DFT results

Zn₂CdMg₂O₅ [I-4m2] by HISS -> Debye temperature from elastic constants 426.5 K
AlCuRu₂ [P4/mmm] by PBEsol -> atomic volume 13 Å^3/atom